{"formula": "tetragonal ZnNi3La2Si4", "sg": "P-4m2", "case": "neutral native Si interstitial (Si_i), supercell of 30 atoms", "xc": "DFT-r2SCAN", "DOS near E_F (about ±0.4 eV) [states/eV per atom]": 0.331}
{"formula": "trigonal AlIn5N4As2", "sg": "P3m1", "xc": "r2SCAN+SOC", "DOS near E_F (about ±0.4 eV) [states/eV per atom]": 0.136}